Computed values

* (2×2)-O_hcp/Ru(0001) at θ_O = 0.25, Br atom (bonded to Hf, and to Ru of the surface) of intact adsorbed HfBr4, areal coverage of 0.99 per square nanometer: RPBE ΔSCF on r2SCAN+rVV10 geometries (remark: not checked against measurements; partly dissociated, with a bond stretched by over 18%; a bond of the surface opens) chemical shift of the bromine 3d5/2 binding energy relative to bromine bonded to hafnium in HfBr4 vapour, corrected by adding the work function of the adsorbate-free surface -1.98 eV